Computed values

Formula & System & Functional & Remark & Result \\
\hline
a free-standing (111) film of 5 cation layers cut from monoclinic (P21/c) Hf0.5Zr0.5O2 & Hf and Zr in alternate planes, with 1 HCl taken up on each face per 49 Å² cell & r2SCAN+rVV10 & not checked against measurements; sensitive to the arrangement of H & out-of-plane distance between metal-ion layers 1 and 2, numbered from the termination with the higher vacuum level 2.835 Å; out-of-plane distance between metal-ion layers 2 and 3, numbered from the termination with the higher vacuum level 2.834 Å; out-of-plane distance between metal-ion layers 3 and 4, numbered from the termination with the higher vacuum level 2.836 Å; out-of-plane distance between metal-ion layers 4 and 5, numbered from the termination with the higher vacuum level 2.830 Å \\
free-standing (111) slab of monoclinic (P21/c) HfO2 with 3 cation layers & with 4 × (O replaced by 2 F) on each face per 49 Å² cell & r2SCAN+rVV10 & not checked against measurements & interlayer spacing between cation layers 1 and 2 (numbered from the surface, averaged over both faces) 2.820 Å \\
free-standing (-111) slab of monoclinic (P21/c) ZrO2 with 5 cation layers & with 2 × (O replaced by 2 F) on each face per 44 Å² cell & r2SCAN+rVV10 & not checked against measurements & out-of-plane distance between metal-ion layers 1 and 2, numbered from the termination with the higher vacuum level 3.189 Å; out-of-plane distance between metal-ion layers 2 and 3, numbered from the termination with the higher vacuum level 3.180 Å; out-of-plane distance between metal-ion layers 3 and 4, numbered from the termination with the higher vacuum level 3.176 Å; out-of-plane distance between metal-ion layers 4 and 5, numbered from the termination with the higher vacuum level 3.170 Å \\